Simulation summary

* MoNbBaKO6(110) (space group #70): r²SCAN specific surface energy 1.10 J m-2
* ordered In0.5Ga2.5N2 (space group #8): r²SCAN mean atomic volume 13.8 A^3/atom